When SrMgSCl2 (space group P2/m) is calculated with PBEsol (remark: doubtful: it includes the strain energy of another functional's geometry), the formation enthalpy is -2.01 eV atom⁻¹.